r2SCAN+rVV10 run on La2YAs3 in P-3m1, trigonal finished: d_NN(Y–As) = 2.96 Å, d_NN(La–As) = 3.06 Å